DFT results

r²SCAN+U and HSE06 predicts that Ga2AlCrO6 in R3 (remark: signs depend on the cell's orientation) has a piezoelectric coefficient e11 of -0.01 C/m2, a piezoelectric coefficient e14 of -0.04 C/m2, a piezoelectric coefficient e15 of -0.47 C/m2, a piezoelectric coefficient e22 of -0.23 C/m2, a piezoelectric coefficient e31 of -0.40 C/m2 and a piezoelectric coefficient e33 of 0.26 C/m2.

r2SCAN meta-GGA predicts that RbSbB2O6 in #9 (remark: signs depend on the cell's orientation) has a piezoelectric coefficient e31 of 0.11 C/m2, a piezoelectric coefficient e32 of -0.25 C/m2, a piezoelectric coefficient e33 of 0.18 C/m2 and a piezoelectric coefficient e35 of 0.09 C/m2.

PBEsol+U gives ScNi2SbO6 in #146 (remark: signs depend on the cell's orientation) a piezoelectric coefficient e11 of -0.15 C/m2, a piezoelectric coefficient e14 of 0.00 C/m2, a piezoelectric coefficient e15 of 0.39 C/m2, a piezoelectric coefficient e22 of 0.22 C/m2, a piezoelectric coefficient e31 of 0.00 C/m2 and a piezoelectric coefficient e33 of -0.21 C/m2.

r²SCAN+U and HSE06 predicts that VAs2O7 in #4 (remark: signs depend on the cell's orientation) has a piezoelectric coefficient e14 of 0.04 C/m2, a piezoelectric coefficient e16 of 0.20 C/m2, a piezoelectric coefficient e21 of -0.32 C/m2, a piezoelectric coefficient e22 of 0.03 C/m2, a piezoelectric coefficient e23 of -0.25 C/m2 and a piezoelectric coefficient e25 of -0.03 C/m2.

r2SCAN meta-GGA predicts that CuIn5S8 in F-43m (remark: signs depend on the cell's orientation) has a piezoelectric coefficient e14 of 0.04 C/m2.

r²SCAN+rVV10 and r²SCAN gives SiTe in C2 (remark: signs depend on the cell's orientation) a piezoelectric coefficient e34 of 0.03 C/m2 and a piezoelectric coefficient e36 of 0.01 C/m2.

r²SCAN+rVV10 and r²SCAN gives LaKSiS4 in #4 (remark: signs depend on the cell's orientation) a piezoelectric coefficient e34 of -0.04 C/m2 and a piezoelectric coefficient e36 of 0.04 C/m2.

r²SCAN+rVV10 and PBEsol+U predicts that V2Ba3S7 in #173 (remark: signs depend on the cell's orientation) has a piezoelectric coefficient e14 of 0.00 C/m2, a piezoelectric coefficient e15 of -0.08 C/m2, a piezoelectric coefficient e31 of -0.28 C/m2 and a piezoelectric coefficient e33 of 0.23 C/m2.

r²SCAN+rVV10 and r²SCAN gives AuAgBaGeSe4 in #5 (remark: signs depend on the cell's orientation) a piezoelectric coefficient e14 of -0.14 C/m2, a piezoelectric coefficient e16 of -0.18 C/m2, a piezoelectric coefficient e21 of -0.04 C/m2, a piezoelectric coefficient e22 of 0.07 C/m2, a piezoelectric coefficient e23 of -0.06 C/m2 and a piezoelectric coefficient e25 of -0.05 C/m2.

r²SCAN+U and HSE06 gives FeLiP2O7 in #4 (remark: signs depend on the cell's orientation) a piezoelectric coefficient e34 of 0.21 C/m2 and a piezoelectric coefficient e36 of -0.07 C/m2.

r2SCAN meta-GGA gives Ba5B3O9CN in #20 (remark: signs depend on the cell's orientation) a piezoelectric coefficient e14 of 0.07 C/m2, a piezoelectric coefficient e25 of 0.30 C/m2 and a piezoelectric coefficient e36 of -0.09 C/m2.

r²SCAN+rVV10 and r²SCAN gives GaS in #187 (remark: signs depend on the cell's orientation) a piezoelectric coefficient e22 of 0.14 C/m2.

r2SCAN meta-GGA predicts that La4O4S3 in #38 (remark: signs depend on the cell's orientation) has a piezoelectric coefficient e15 of 0.52 C/m2, a piezoelectric coefficient e24 of -0.12 C/m2, a piezoelectric coefficient e31 of 0.07 C/m2, a piezoelectric coefficient e32 of -0.08 C/m2 and a piezoelectric coefficient e33 of 0.00 C/m2.

r2SCAN meta-GGA gives BaCa(CO3)2 in P321 (remark: signs depend on the cell's orientation) a piezoelectric coefficient e11 of -0.02 C/m2 and a piezoelectric coefficient e14 of 0.00 C/m2.

r²SCAN+U and HSE06 predicts that fresnoite-type V3K2O8 (remark: signs depend on the cell's orientation) has a piezoelectric coefficient e15 of 0.63 C/m2, a piezoelectric coefficient e31 of 0.13 C/m2 and a piezoelectric coefficient e33 of 0.37 C/m2.

r2SCAN meta-GGA gives Ti3GeO8 in #21 (remark: signs depend on the cell's orientation) a piezoelectric coefficient e14 of 0.01 C/m2, a piezoelectric coefficient e25 of 0.60 C/m2 and a piezoelectric coefficient e36 of 0.18 C/m2.